Computed values

We ran DFT (r2SCAN) on C on Si's site near the interface of SiO2 on the polar faces of 4H-SiC (model 3) (1.6 Å into the 4H-SiC from interface 2, the C face, (000-1), of 4H-SiC against SiO2, at a site bonded to 4 C) (remark: one site in one model; a metastable level in HSE06; includes a wider rearrangement of the stack; the same calculation in HSE06 missed its lab check) and found that its -1/-2 trap level above the valence band edge of 4H-SiC is 2.57 eV.
We ran DFT (r2SCAN) on an extra Mo atom in amorphous TiN (relaxed from the largest voids, mean over sites) (remark: this method missed its lab check; a learned potential made the glass; the glass settled further at some sites; an estimate, as the glass settled further at some sites; single hops understate the barrier to diffusion) and found that its E_sol at the saddle point of the easiest hop, referenced to bulk Mo is 3.20 eV.
When an O atom (bonded to 3 In; 3.40 Å from the defect) at an O vacancy (charge +2; the missing O was bonded to 3 In; nearest metals In at 2.0 Å, In at 2.1 Å, In at 2.2 Å, In at 3.4 Å and In at 3.6 Å) in amorphous In₂O₃ is calculated with DFT (r2SCAN) (remark: such values missed their lab check; a learned potential made the glass), the ¹⁷O quadrupolar coupling constant C_Q is 4.66 MHz and the electric field gradient asymmetry parameter is 0.40.
When an In atom (bonded to 5 O; 3.77 Å from the defect) at interstitial H (charge -1; as H on metal; nearest metals Ga at 1.6 Å, Ga at 1.6 Å, Ga at 2.5 Å, Ga at 3.1 Å and Ga at 3.3 Å) in a-In–Ga–Zn–O with cation ratio In:Ga:Zn = 1:4:1 is calculated with LAK on r²SCAN geometries (remark: such values missed their lab check, which had only other elements; a learned potential made the glass; usually not the lowest form at this charge; includes a lasting rearrangement of the glass), the ¹¹⁵In C_Q is -133 MHz.
When N_O in amorphous In-Ga-Zn-O (In:Ga:Zn = 4:1:1) (Fermi level at the conduction band minimum, against ½N2 and ½O2) is calculated with DD-PBE0 (remark: a learned potential made the glass; not checked against measurements, and a related check on crystals missed), the site-to-site variation (standard deviation) of ΔHf for the defect with charge +1 is 0.40 eV.
When a suspended (112̄0)-oriented film, 1.43 nm in thickness, of trigonal Cu₂Al₃ (P3̄m1, No. 164) (7 atomic layers) is calculated with PBEsol on rescaled r²SCAN geometries (remark: not checked against measurements), the energy per atom relative to the bulk crystal at 0 K is 0.139 eV/atom and the excess energy normalized by the nominal surface area at 0 K is 1.10 J/m².
We ran harmonic transition-state theory on rev-vdW-DF2 on the conversion of Al(CH₃CH(CH₂)CH₃)2 and Ti(CH₃)Cl₃ into Al(CH₃CH(CH₂)CH₃)2Cl and Ti(CH₃)Cl₂ (all adsorbed) on the aluminum-terminated (110) face of Al₃Ti (remark: this method missed its lab check on barriers; only an estimate, as no saddle converged) and found that its log10 of the forward rate constant in site⁻¹ s⁻¹ at 200 °C and unit coverages is 7.6, its log10 of the forward rate constant in site⁻¹ s⁻¹ at 300 °C and unit coverages is 8.5, its log10 of the forward rate constant in site⁻¹ s⁻¹ at 400 °C and unit coverages is 9.1 and its log10(k_rev/s⁻¹) at 300 °C, per site at unit coverages is 11.1.
When an extra O atom in amorphous Ti42C17N41 (mean over cells, most stable site half filled in equilibrium with ideal triplet O2 gas) is calculated with DFT (r2SCAN) (remark: not checked against measurements; a most stable site has a host atom moved to another place, and a lower one may have been missed; a cell of the glass isn't fully settled; a learned potential made the glass), the common logarithm of the gas pressure p (bar) at 25 °C is -130.0, the common logarithm of the gas pressure p (bar) at 100 °C is -102.0 and the common logarithm of the gas pressure p (bar) at 400 °C is -52.4.
When loss of an H atom from surface-bound Mo((CH₃)₃CN)2(N(CH₃)₂)2, leaving Mo((CH₃)₃CN)2(CH₃NCH₂)(N(CH₃)₂)* and H* on Mo(321) with a 16.2 B/nm² precoverage (1.67 nm² cell) is calculated with harmonic transition-state theory on r²SCAN+rVV10//rev-vdW-DF2 (remark: the same calculation in rev-vdW-DF2 missed its lab check on clean surfaces' barriers; an adsorbed state may be short-lived; the barrier may be far too high, as the path may not begin at the reactant's lowest pose; only an estimate, as no saddle converged; may be too fast, as any rise to the separated fragments isn't counted), the log10(k1/s⁻¹), forward step, T = 200 °C is -2.7, the log10(k1/s⁻¹), forward step, T = 300 °C is 0.1 and the log10(k1/s⁻¹), forward step, T = 400 °C is 2.1.
When the band of the Al-O stretch of OH bonded to two Al (mixed with the rock of CH3 bonded to Si; antisymmetric Si-C stretch of CH3 bonded to Si; one mode per cell) at the reacting site before the step O-SiMe3* + ZnEt2 → O-ZnEt* + SiMe3Et (earlier: SiMe3(NMe2) binds at O-H and loses NMe2 as HNMe2) on hydroxylated α-Al2O3(0001), with 15.3 bridging OH per nm² (1.4 nm² cell) is calculated with r²SCAN+rVV10, the mean internuclear distance r of the bonds taking part in the stretch is 1.813 Å, the Cartesian harmonic force constant k coupling the two atoms along their bond is 11.0 eV/Å² and the contribution of the assigned motion to the band is 28 %.
When reacted SiCl4 (split into Cl3Si (on Ge) and Cl (on Si)) on (100)-oriented Si₀.₅Ge₀.₅ with a bare surface (tilted dimers, p(2×2) superstructure) (coverage 0.82 per nm²) is calculated with r²SCAN on r²SCAN+rVV10 geometries (remark: one random arrangement of the alloy; other products may be lower), the ΔVL on adsorption with respect to the adsorbate-free substrate is 0.25 eV.
We ran RPBE on a 5-atom Fe cluster on Ti(0001) (unreacted with the surface) (remark: the same calculation in r2SCAN+rVV10 missed its lab check; a larger cell may hold a lower, longer shape; the slab's magnetism may be an artefact; its magnetic state differs between methods) and found that its energy change on going from the flat-lying to the heaped or upright form is 1.63 eV.